| compound | system | functional | remark | result |
|---|---|---|---|---|
| aqueous cleavage of the B-N bond of B(OH)2-NHBH2 (a cluster model of boron nitride) by F⁻ | 3 further explicit waters, etchant at 1 mol/L, associative path | DLPNO-CCSD(T)/CBS//B3LYP-D4 plus ωB97M-V/SMD solvation | this method missed its lab check | Gibbs free energy of association of the separated reactants into the reactant complex at 25 °C 26.6 kJ mol⁻¹; G(TS1) − G(separated reactants) for B–F formation at 25 °C 55.7 kJ mol⁻¹; free energy of the adduct intermediate relative to the isolated reactants at 25 °C 26.4 kJ mol⁻¹; ΔG(separated reactants → TS2) for B–N bond cleavage with transfer of hydrogen at 25 °C 119.1 kJ mol⁻¹; G_rel of the product complex (25 °C, reference: infinitely separated reactants) -8.0 kJ mol⁻¹ |
| oxygen interstitial defect in a-In-Zn-O, In/Zn = 5/1 | at a site where it rests at charge 0 as a peroxide ion, with O bonded to In at 2.19 Å, In at 2.26 Å, In at 2.37 Å, and O bonded to In at 2.18 Å, Zn at 2.20 Å, In at 2.23 Å | DD-PBE0 | a learned potential made the glass; not checked against measurements, and a related check on crystals missed; one site in one model | Ec − ε(0/2-) 0.80 eV; ε(0/2-) − Ev 1.72 eV |
| amorphous In2O3 | In atom (bonded to 5 O; 3.54 Å from the defect) at an O vacancy (charge +2; the missing O was bonded to 4 In; nearest metals In at 2.0 Å, In at 2.4 Å, In at 2.5 Å, In at 2.7 Å and In at 3.2 Å) | r2SCAN | not checked against measurements; a learned potential made the glass; includes a lasting rearrangement of the glass; without the cell's charged background, about 0.2 eV higher per unit of positive charge; with the core hole its sign may differ | initial-state In 1s core-level shift (CLS) from the mean In binding energy in the defect-free film -0.22 eV; initial-state ΔBE(In 1s) vs. the same atom without the defect -0.11 eV |
| amorphous 2:2:1 indium-gallium-zinc oxide | Zn atom (bonded to 5 O; 3.69 Å from the defect) at interstitial H (charge -1; as H on metal; nearest metals Ga at 1.8 Å, Zn at 1.9 Å, In at 2.0 Å, Ga at 3.3 Å and Zn at 3.7 Å) | r2SCAN | not checked against measurements; a learned potential made the glass; usually not the lowest form at this charge; without the cell's charged background, about 0.2 eV higher per unit of positive charge; with the core hole its sign may differ | initial-state Zn 1s core-level shift (CLS) from the mean Zn binding energy in the defect-free film -0.40 eV; initial-state ΔBE(Zn 1s) vs. the same atom without the defect -0.09 eV |
| amorphous 2:1:3 indium-gallium-zinc oxide | In atom (bonded to 7 O; to 6 O without the defect; 3.48 Å from the defect) at an O vacancy holding one H (charge -1; as H on metal; the missing O was bonded to 1 In and 2 Zn; nearest metals Zn at 1.9 Å, Zn at 2.2 Å, In at 2.4 Å, In at 2.8 Å and Zn at 3.1 Å) | r2SCAN | such values missed their lab check, which had only other elements; a learned potential made the glass; it may ionize in a larger cell; metals trap two of the electrons, and in HSE06 such forms are almost never as stable as charge +1 | indium-115 quadrupolar coupling C_Q 199 MHz; η (EFG) 0.73 |
| clean monoclinic ZrO2(-111) | ordered monolayer of the carboxylic acid C5H10O2 (R-COOH → RCOO* + H*, R = butyl, H* on a surface anion) | rev-vdW-DF2 | not checked against measurements; a small difference, which magnifies errors | ΔE_rxn per additional molecule for a coverage change from 2.25 to 4.51 nm⁻² (exothermic if negative) -1.5 eV |
| hydroxylated α-Al2O3(0001) termination with 15.3 μ-OH/nm² | surface O atom (bonded to H and Al, and to Al of the adsorbate; donating 2 H bonds to O; 0.2 Å above the adsorbate-free surface's top heavy atom) beside the adsorbed product of the step (O)2AlMe* + H2O → (O)2Al(OH)* + CH4 (earlier: AlMe3 monomer binds at O-H and loses Me as CH4, then the grafted group loses Me as CH4 to another O-H), coverage 0.73 per nm² | r2SCAN+rVV10 | the product may have lower forms | interatomic distance between bonded O and H atoms 0.98 Å; interatomic distance between bonded O and Al atoms 1.87 Å; O–Al(ads) bond length 1.84 Å; shortest donated H···O hydrogen-bond length 2.04 Å |
| cleavage of adsorbed CCCC into 2 surface-bound C2 fragments on the silicon-terminated (011) surface of IrSi (unit cell with b < a < c) | - | harmonic transition-state theory on rev-vdW-DF2 | this method missed its lab check on barriers | base-10 logarithm of the forward reaction rate constant in s⁻¹ at 200 °C -3.2; base-10 logarithm of the forward reaction rate constant in s⁻¹ at 300 °C -0.5; base-10 logarithm of the forward reaction rate constant in s⁻¹ at 400 °C 1.4; log₁₀(k_−1/s⁻¹), reverse step, per site with θ = 1 for each reacting adsorbate, T = 300 °C 3.7 |
| hydroxylated anatase TiO2(001), with 4.7 terminal OH per nm² | O atom (in Cl2HOTi; bonded to H and Ti, and to Ti of the surface) of the adsorbed product of the step O-TiCl3* + H2O → O-TiCl2(OH)* + HCl (earlier: TiCl4 binds at O-H and loses Cl as HCl), coverage 0.78 per nm² | PBEsol ΔSCF on r2SCAN+rVV10 geometries | not checked against measurements; the real surface's full reconstruction is left out; the product may have lower forms | shift in O 1s core ionisation energy relative to oxygen attached to 2 H in H2O gas -2.36 eV |
| pyridine adsorbed on β-Si3N4(0001) with 6.0 NH2 and 6.0 NH per nm² | coverage 0.67 per nm², intact | r2SCAN+rVV10 | - | net charge of the adsorbed species by Bader partitioning 0.00 e; change in vacuum level on adsorption -0.20 eV |
| rutile TiO2 with 1 Al for Ti and 1 F for O in 8 formula units | lowest arrangement found, (101) film clamped to the lattice of MoO2, space group P1 | r2SCAN+rVV10 | not checked against measurements; for one orientation of the dopants | strain energy referenced to the fully relaxed, stress-free cell 113.9 meV per formula unit; average in-plane stress (tensile positive) 11.4 GPa; in-plane strain imposed via the basal lattice parameter (positive = tensile) 6.07 %; strain applied to the film plane via the c lattice parameter (tension positive) -5.52 % |
| model 3 of the SiO2/Si(001) interface | Si atom (bonded to 3 Si at 2.34 to 2.35 Å; 0.0 Å from the defect's centre; 0.7 Å into the Si from the interface) at a Si dangling bond (backed by three Si, a model of the Pb1 centre) (charge -1; 0.7 Å into the Si from the interface) in a stack | HSE06 ΔSCF | atoms' shifts narrowly missed their lab check; one small model of the interface; the frozen core made Si's shifts 12% too large in test molecules | ΔEB(Si 2p) relative to the same atom in the defect-free system -1.66 eV |